Computed values

DFT (LDA) gives magnesium silver aluminum telluride (Mg2AgAlTe4) (I-42m) a theoretical band gap of 1.54 eV.

DFT-PBEsol predicts that intermetallic PdSn3 (Pmmn) ((001) biaxial strain, ε = -0.5%) has an energy relative to the unstrained structure of 0.343 meV per atom and an average of the two in-plane principal stresses (tension taken as positive) of -0.328 GPa.

DFT-r2SCAN predicts that ordered Sc0.25In0.25Al0.5N (P3m1) has a theoretical smallest valence-to-conduction band gap at the same k-point of 2.129 eV.

DFT (LDA) predicts that Cd3S2Se (P6_3mc) (under 2 GPa) has a volume per atom of 24.4 Å³/atom.

DFT-HSE06 gives Mg3Zn3S2Se4 (P3m1) (under 2 GPa) a theoretical smallest valence-to-conduction band gap at the same k-point of 2.989 eV and an orientationally averaged effective hole mass (harmonic average) of 0.467 m₀.

SevenNet-0 (machine-learned potential) gives Ba2PbWO6 (C2/m) a volume per atom of 16.8 Å³/atom.

In the lab, LaLuO3 (perovskite, Pnma) shows an optical gap of 5.6 eV. PBE0@PBE predicts that lanthanum lutetium oxide (LaLuO3) (Pm-3m) has a theoretical band gap of 4.97 eV.

BLYP predicts that Nb6Ga2C (I4/mmm) (remark: doubtful: it includes the strain energy of another functional's geometry) has a formation energy per atom of -0.11 eV/atom.

PET-OMAD-S (machine-learned potential) gives Al4N2AsSb (Pmm2) a compression modulus of 85 GPa.

MACE-MPA-0 (machine-learned potential) gives intermetallic Ta8Ni (I4/mmm) a modulus of rigidity (Hill average) of 55.53 GPa, a Hill-averaged Young's modulus of 152.8 GPa, an elastic constant C11 of 265.4 GPa, an elastic constant C12 of 174.2 GPa, an elastic constant C13 of 175.5 GPa and an elastic constant C33 of 257.3 GPa.

DFT (LDA) predicts that NaTlBr2Cl2 (Cm) has an average electron effective mass of 0.71 m₀.

DFT (LDA) predicts that zirconium ruthenium cobalt germanide (ZrRuCoGe) (F-43m) has a volume per atom of 13.9 Å³/atom.

PET-OMat-S (machine-learned potential) predicts that PdCo6 (C2/m) (remark: without LO-TO splitting) has an ω_max(Γ) of 253 cm-1.

MACE-MPA-0 (machine-learned potential) gives intermetallic SrNi2Ga2 (Fddd) a compression modulus of 59 GPa.

DFT-PBEsol gives HfNbCSn (P-3m1) a volume per atom of 16.2 Å³/atom.

DFT-HSE06 predicts that intermetallic In3PtAu2 (P4/mmm) has a DOS within ~0.2 eV of EF of 0.263 states/eV per atom.